DFT results

According to r2SCAN meta-GGA, orthorhombic intermetallic NbFeNiRu in Pmmm, No. 47 has a density of states at the Fermi level of 0.50 per eV per atom.
At the r2SCAN meta-GGA level, trigonal yttrium hafnium phosphide YHf₂P₃ in P3̄m1, No. 164 shows a Bader volume averaged over Y sites of 14.5 Å^3, a Bader volume averaged over Hf sites of 13.4 Å^3 and a Bader volume averaged over P sites of 24.7 Å^3.
According to r²SCAN+U, orthorhombic lanthanum cobalt oxide La₃CoO₇ in Cmcm, No. 63 has a mean atoms-in-molecules (AIM) charge on La of 2.15 e, a mean atoms-in-molecules (AIM) charge on Co of 1.74 e and a mean atoms-in-molecules (AIM) charge on O of -1.17 e.
At the r²SCAN+U level, SrW2O6 in C2/m shows a volume of 14 Å3/atom.